Computed values

| Formula | Space group | Functional | Result | observed |
|---|---|---|---|---|
| MgNi8Zn11Ge4 | Imm2 | r2SCAN+rVV10 | crystallographic density D_x 8.03 g/cm3; decomposition energy (negative if stable) 20 meV atom⁻¹; cohesion energy 3.39 eV per atom; D(E_F) 0.32 per eV per atom | - |
| Bi5La3O12 | P-1, No. 2 | r2SCANh | formation energy per atom -2.2 eV per atom | - |
| ZnBe2O3 | I-4m2 | HSEsol | calculated energy gap 5.1 eV | - |
| Heusler SnVCo2 | - | DFT-r2SCAN | magnetic moment per atom 0.8 μB/atom | saturation moment per atom = 0.302 μB (L2_1 Heusler) |
| ReCl3 | R-3m, No. 166 | DFT-HSE06 | calculated smallest direct band-gap energy E_g,dir 1.56 eV; calculated E_gap with SO coupling 1.47 eV | - |
| Ca10As6O26 | P-3, No. 147 | DFT-HSE06 | calculated energy gap 4.5 eV | - |
| GaOF | Pnma, No. 62 | r2SCAN, averaged at 300 K, over all directions | average hole effective mass 2.14 m0 | - |
| In6Bi4TlSbS18 | Pm, No. 6 | HSE06+D3 | V/N 23 Å3/atom | - |